Computed values

compound	theory	remark	d(In–S) to the nearest neighbour at q = +1 [Å]	In Bader charge, charge state +1 [e]	d(In–S) to the nearest neighbour at q = 0 [Å]	In Bader charge, charge state 0 [e]	d(In–S) to the nearest neighbour at q = -1 [Å]	In Bader charge, charge state -1 [e]
In on W's site in free-standing monolayer 2H-WS2	HSE06	such sites, shapes and spins missed their lab check	2.55	1.36	2.56	1.39	2.55	1.41
In-for-Mo substitution in a freestanding 2H-phase MoS2 monolayer	HSE06	such sites, shapes and spins missed their lab check	2.55	1.35	2.56	1.37	2.55	1.40